{"compound": "Sr2ZrSnO6", "space_group": "#14", "method": "DFT-r2SCAN", "distance to the next valence band [eV]": 0.00}